First-principles data

| Compound | System | Method | Remark | Result |
|---|---|---|---|---|
| amorphous In-Ga mixed oxide with a molar In-to-Ga ratio of 2:1 | metal with a share of the trapped electrons at an O vacancy holding one H (charge -1; with two electrons trapped on metals) | DFT-r2SCAN | such values missed their lab check, which had only other elements; a learned potential made the glass; most sites may ionize in a larger cell; some sites aren't minima in HSE06; some sites include a lasting rearrangement of the glass; most sites are probably less stable than at charge +1 | size of the quadrupole coupling C_Q of ¹¹⁵In (mean over 26 sites where that is In) 267 MHz; size of the quadrupole coupling C_Q of ¹¹⁵In (lowest of 26 sites where that is In) 94 MHz; size of the quadrupole coupling C_Q of ¹¹⁵In (highest of 26 sites where that is In) 435 MHz; scatter (1σ) of the size of the quadrupole coupling C_Q of ¹¹⁵In (over 26 sites where that is In) 103 MHz; size of the quadrupole coupling C_Q of ¹¹⁵In (mean over the 3 sites where it's bonded to 3 O) 324 MHz; size of the quadrupole coupling C_Q of ¹¹⁵In (mean over the 3 sites where it's bonded to 3 O and 1 H) 374 MHz |
| amorphous In-Ga-Zn oxide (In:Ga:Zn = 2:3:1) | metal with a share of the trapped electrons at interstitial H (charge -1; with two electrons trapped on metals) | DFT-r2SCAN | such values missed their lab check, which had only other elements; a learned potential made the glass; some sites may ionize in a larger cell; some sites aren't minima in HSE06; some sites include a lasting rearrangement of the glass; most sites are probably less stable than at charge +1 | size of the quadrupole coupling C_Q of ¹¹⁵In (mean over 33 sites where that is In) 274 MHz; size of the quadrupole coupling C_Q of ¹¹⁵In (lowest of 33 sites where that is In) 123 MHz; size of the quadrupole coupling C_Q of ¹¹⁵In (highest of 33 sites where that is In) 503 MHz; scatter (1σ) of the size of the quadrupole coupling C_Q of ¹¹⁵In (over 33 sites where that is In) 85 MHz; size of the quadrupole coupling C_Q of ¹¹⁵In (mean over the 7 sites where it's bonded to 3 O) 284 MHz; size of the quadrupole coupling C_Q of ¹¹⁵In (mean over the 22 sites where it's bonded to 4 O) 276 MHz |
| amorphous In-Ga-Zn oxide (In:Ga:Zn = 4:1:1) | metal with a share of the trapped electrons at an O vacancy holding one H (charge -1; with two electrons trapped on metals) | HSE06 on r2SCAN geometries | such values missed their lab check, which had only other elements; a learned potential made the glass; most sites may ionize in a larger cell; some sites aren't minima in HSE06; some sites include a lasting rearrangement of the glass; most sites are probably less stable than at charge +1 | size of the quadrupole coupling C_Q of ¹¹⁵In (mean over 33 sites where that is In) 254 MHz; size of the quadrupole coupling C_Q of ¹¹⁵In (lowest of 33 sites where that is In) 117 MHz; size of the quadrupole coupling C_Q of ¹¹⁵In (highest of 33 sites where that is In) 430 MHz; scatter (1σ) of the size of the quadrupole coupling C_Q of ¹¹⁵In (over 33 sites where that is In) 70 MHz; size of the quadrupole coupling C_Q of ¹¹⁵In (mean over the 5 sites where it's bonded to 3 O) 270 MHz; size of the quadrupole coupling C_Q of ¹¹⁵In (mean over the 18 sites where it's bonded to 4 O) 266 MHz |
| InGaZnO₄ quenched into the amorphous state at 3 K ps⁻¹ | nearest metal to an H on metal at interstitial H (charge -1) | DFT-r2SCAN | such values missed their lab check, which had only other elements; a learned potential made the glass; most sites include a lasting rearrangement of the glass; most sites probably have a lower form | size of the quadrupole coupling C_Q of ¹¹⁵In (mean over 8 sites where that is In) 293 MHz; size of the quadrupole coupling C_Q of ¹¹⁵In (lowest of 8 sites where that is In) 102 MHz; size of the quadrupole coupling C_Q of ¹¹⁵In (highest of 8 sites where that is In) 470 MHz; scatter (1σ) of the size of the quadrupole coupling C_Q of ¹¹⁵In (over 8 sites where that is In) 128 MHz; size of the quadrupole coupling C_Q of ¹¹⁵In (mean over the 3 sites where it's bonded to 4 O and 1 H) 273 MHz; size of the quadrupole coupling C_Q of ¹¹⁵In (mean over the 4 sites where it's bonded to 5 O and 1 H) 263 MHz |